Simulation summary

Br6 Cs2 Pu1 (space group P-3m1) by GGA-PBEsol → ρ_calc 5.052 g/cm3, average nearest-neighbor distance ⟨dNN⟩ 2.966 Å, a-axis length 7.688 Å, lattice constant c 6.353 Å, mean nearest-neighbour (NN) separation for bromine 2.726 Å
LuAlO3 (space group R-3c) by GGA-PBEsol → ρ_calc 8.405 g/cm3, average nearest-neighbor distance ⟨dNN⟩ 1.944 Å, a-axis length 5.231 Å, lattice constant c 12.50 Å, mean distance between the lutetium site and the 3 closest atoms 2.178 Å [experiment: LuAlO3 (Pnma): density = 8.4 g/cm³ (298 K, Ce-activated)]
Pb5 Si3 (space group P-43m) by r²SCAN → ρ_calc 7.110 g/cm3, average nearest-neighbor distance ⟨dNN⟩ 2.749 Å, a-axis length 6.396 Å, mean distance between the lead site and the 4 closest atoms 2.799 Å
Ge1 Sb1 Ta1 (space group P4/nmm) by r²SCAN → ρ_calc 10.90 g/cm3, average nearest-neighbor distance ⟨dNN⟩ 2.758 Å, a-axis length 3.742 Å, lattice constant c 8.166 Å, mean distance between the tantalum site and the 9 closest atoms 2.835 Å
YAuNiGe2 (space group I-4m2) by r²SCAN → ρ_calc 9.155 g/cm3, average nearest-neighbor distance ⟨dNN⟩ 2.599 Å, a-axis length 4.154 Å, lattice constant c 10.30 Å, mean distance between the gold site and the 4 closest atoms 2.484 Å
Al1 As5 Ga1 In1 Sb2 (space group Cm) by GGA-PBEsol → ρ_calc 5.187 g/cm3, average nearest-neighbor distance ⟨dNN⟩ 2.516 Å, a-axis length 20.32 Å, b-axis lattice constant 4.112 Å, lattice constant c 6.377 Å, lattice parameter β (conventional cell) 94.61 degrees
Ga1 Sb1 (space group P42/mnm) by r²SCAN → ρ_calc 5.210 g/cm3, average nearest-neighbor distance ⟨dNN⟩ 2.643 Å, a-axis length 7.498 Å, lattice constant c 4.342 Å, mean distance between the antimony site and the 4 closest atoms 2.663 Å [experiment: Ga1 Sb1 (zincblende, F-43m): density = 5.613 g/cm³]
Ir1 Ni1 W2 (space group Pmmm) by r²SCAN → ρ_calc 18.24 g/cm3, average nearest-neighbor distance ⟨dNN⟩ 2.638 Å, a-axis length 2.725 Å, b-axis lattice constant 3.875 Å, lattice constant c 5.335 Å, mean distance between the nickel site and the 12 closest atoms 2.701 Å
K2 Te1 (space group P4/nmm) by HSE → ρ_calc 2.691 g/cm3, average nearest-neighbor distance ⟨dNN⟩ 3.464 Å, a-axis length 5.302 Å, lattice constant c 9.037 Å, average first-shell bond length around the K site 3.909 Å [experiment: K2 Te1 (fluorite, Fm-3m): density = 2.52 g/cm³ (pycnometric)]
Cd1 S4 Sn3 (space group P4/mmm) by r²SCAN → ρ_calc 5.259 g/cm3, average nearest-neighbor distance ⟨dNN⟩ 2.761 Å, a-axis length 4.067 Å, lattice constant c 11.39 Å, mean distance between the sulfur site and the 6 closest atoms 2.867 Å
rock-salt InSe (space group Fm-3m), +1.5% biaxial strain in the (001) plane by r²SCAN → ρ_calc 6.312 g/cm3, d_max from Se to its first coordination shell 2.975 Å [experiment: unstrained InSe (phase not stated): density = 5.55 g/cm³]
Sr2LiO2Br (space group R-3m) by r²SCAN → ρ_calc 3.697 g/cm3, average nearest-neighbor distance ⟨dNN⟩ 2.236 Å, a-axis length 3.939 Å, lattice constant c 29.50 Å, mean distance between the lithium site and the 2 closest atoms 1.778 Å
Cu6 Mo1 Nb1 (space group P4/mmm) by r²SCAN → ρ_calc 9.218 g/cm3, average nearest-neighbor distance ⟨dNN⟩ 2.544 Å, a-axis length 4.153 Å, lattice constant c 5.955 Å, mean distance between the copper site and the 12 closest atoms 2.680 Å
Cu2 F6 Te1 (space group P-31m) by HSE → ρ_calc 4.824 g/cm3, average nearest-neighbor distance ⟨dNN⟩ 2.124 Å, a-axis length 5.382 Å, lattice constant c 5.059 Å, mean distance between the copper site and the 6 closest atoms 2.260 Å
Pt3Se4S2 (space group C2/m) by r2SCAN+D3(BJ) → ρ_calc 8.724 g/cm3, average nearest-neighbor distance ⟨dNN⟩ 2.447 Å, a-axis length 6.343 Å, b-axis lattice constant 10.99 Å, lattice constant c 5.271 Å, lattice parameter β (conventional cell) 90.36 degrees
Al1 Mo3 Ru4 (space group Cmmm) by r²SCAN → ρ_calc 10.48 g/cm3, average nearest-neighbor distance ⟨dNN⟩ 2.584 Å, a-axis length 6.741 Å, b-axis lattice constant 11.69 Å, lattice constant c 2.892 Å, average first-shell bond length around the Mo site 2.826 Å
AlInN2 (space group P-4m2) by r²SCAN → ρ_calc 5.511 g/cm3, average nearest-neighbor distance ⟨dNN⟩ 1.975 Å, mean nearest-neighbour (NN) distance of aluminum for a coordination number of 4 1.919 Å, mean nearest-neighbour (NN) distance of indium for a coordination number of 4 2.145 Å
Hf1 Si1 Zr1 (space group P4/nmm) by r²SCAN → ρ_calc 8.606 g/cm3, average nearest-neighbor distance ⟨dNN⟩ 2.740 Å, a-axis length 3.895 Å, lattice constant c 7.574 Å, mean distance between the zirconium site and the 8 closest atoms 2.805 Å
Ca1 O4 Te1 (space group P2/c) by r²SCAN → ρ_calc 4.876 g/cm3, average nearest-neighbor distance ⟨dNN⟩ 1.964 Å, a-axis length 5.187 Å, b-axis lattice constant 5.835 Å, lattice constant c 5.226 Å, lattice parameter β (conventional cell) 94.05 degrees
ordered HfS0.25Se1.75 (space group P3m1) by r2SCAN+D3(BJ) → ρ_calc 7.233 g/cm3, average nearest-neighbor distance ⟨dNN⟩ 2.646 Å, a-axis length 3.736 Å, lattice constant c 24.67 Å, mean distance between the hafnium site and the 6 closest atoms 2.652 Å
As2 Ge1 (space group Pa-3) by r²SCAN → ρ_calc 5.938 g/cm3, average nearest-neighbor distance ⟨dNN⟩ 2.469 Å, a-axis length 6.290 Å, mean distance between the germanium site and the 6 closest atoms 2.643 Å
Mg3 S2 Se1 Te1 Zn1 (space group Pmm2) by r²SCAN → ρ_calc 3.385 g/cm3, average nearest-neighbor distance ⟨dNN⟩ 2.476 Å, a-axis length 4.155 Å, b-axis lattice constant 8.360 Å, lattice constant c 5.776 Å, mean nearest-neighbour (NN) distance of tellurium for a coordination number of 4 2.734 Å
B1 C1 Hf1 Zr1 (space group P4/mmm) by r²SCAN → ρ_calc 8.996 g/cm3, average nearest-neighbor distance ⟨dNN⟩ 2.375 Å, a-axis length 3.372 Å, lattice constant c 4.749 Å, mean distance between the boron site and the 6 closest atoms 2.381 Å
Ca2 Cu3 (space group Immm) by r²SCAN → ρ_calc 4.543 g/cm3, average nearest-neighbor distance ⟨dNN⟩ 2.719 Å, a-axis length 4.338 Å, b-axis lattice constant 5.063 Å, lattice constant c 9.014 Å, average first-shell bond length around the Cu site 2.782 Å
Al2 La2 S3 Se1 (space group Pm) by r²SCAN → ρ_calc 4.697 g/cm3, average nearest-neighbor distance ⟨dNN⟩ 2.582 Å, a-axis length 5.882 Å, b-axis lattice constant 4.020 Å, lattice constant c 8.064 Å, lattice parameter β (conventional cell) 110.0 degrees
Cs2SnI3Br (space group I4mm) by r²SCAN → ρ_calc 3.867 g/cm3, average nearest-neighbor distance ⟨dNN⟩ 3.227 Å, a-axis length 6.219 Å, lattice constant c 18.77 Å, average first-shell bond length around the I site 3.140 Å
Hf1 S2 Te2 W1 (space group P-6m2) by r2SCAN+rVV10 → ρ_calc 7.927 g/cm3, average nearest-neighbor distance ⟨dNN⟩ 2.643 Å, a-axis length 3.528 Å, mean distance between the hafnium site and the 6 closest atoms 2.563 Å
C2 Ni1 Sc1 (space group P4/nmm) by r²SCAN → ρ_calc 5.217 g/cm3, average nearest-neighbor distance ⟨dNN⟩ 1.751 Å, a-axis length 3.346 Å, lattice constant c 7.258 Å, mean distance between the nickel site and the 4 closest atoms 2.055 Å
Cs1 Ga1 Te2 (space group P-1) by GGA-PBEsol → ρ_calc 4.791 g/cm3, average nearest-neighbor distance ⟨dNN⟩ 2.919 Å, a-axis length 6.824 Å, b-axis lattice constant 7.647 Å, lattice constant c 7.675 Å, minimum Ga–neighbor distance d_min 2.632 Å
ZnGdPtGe2 (space group I-4m2) by GGA-PBEsol → ρ_calc 10.50 g/cm3, average nearest-neighbor distance ⟨dNN⟩ 2.599 Å, a-axis length 4.091 Å, lattice constant c 10.64 Å, mean distance between the zinc site and the 8 closest atoms 2.699 Å
Ir3 Mg1 V2 (space group P4/mmm) by r²SCAN → ρ_calc 13.74 g/cm3, average nearest-neighbor distance ⟨dNN⟩ 2.611 Å, a-axis length 2.838 Å, lattice constant c 10.55 Å, mean distance between the magnesium site and the 12 closest atoms 2.798 Å
SrPbWMoO8 (space group I-4) by HSE → ρ_calc 6.476 g/cm3, average nearest-neighbor distance ⟨dNN⟩ 1.911 Å, a-axis length 5.459 Å, lattice constant c 12.09 Å, mean distance between the lead site and the 8 closest atoms 2.641 Å